Compound  Space group  Case  Functional  Remark  Isotropic ²⁷Al hyperfine coupling a [MHz]  Axial ²⁷Al hyperfine coupling b (A∥ = a + 2b) [MHz]
wurtzite AlN  P63mc  Ge on Al's site next to Y on Al's site, charge 0, spin 1/2, about C1 symmetry, nucleus: Al with 4 N at 1.87 to 1.89 Å, 3.17 Å from the atom with the most spin  r2SCAN on HSE06 geometries  this charge is never the stable one; the isotropic part lacks core polarization  29.8  2.28
α-Al2O3  R-3c  Mg_Al–N_O complex, charge +1, spin 1/2, about C1 symmetry, nucleus: Al with 5 O at 1.86 to 1.96 Å and 1 N at 2.06 Å, 2.06 Å from the atom with the most spin  r2SCAN on HSE06 geometries  the isotropic part lacks core polarization  -18.5  1.04